one added water molecule (whole or as two hydroxyls) in amorphous InGaZnO4 (cooled at 3 K/ps), at a site beside a void where it rests at charge 0 as two hydroxyls, with O bonded to Zn at 1.94 Å, Zn at 2.10 Å, In at 2.24 Å, and O bonded to Zn at 2.13 Å, In at 2.23 Å, In at 2.26 Å by hybrid DFT (HSE06) (remark: a learned potential made the glass; not checked against measurements, and a related check on crystals missed; one site in one model) -> energy difference ΔE (two hydroxyls minus intact molecule) -0.56 eV